DFT results

RbHg2MnCl8 (space group P-1) by r2SCAN+U+rVV10 => nearest neighbours (Mn–Cl) 2.26 Å, nearest neighbours (Hg–Cl) 2.49 Å, nearest neighbours (Rb–Cl) 3.34 Å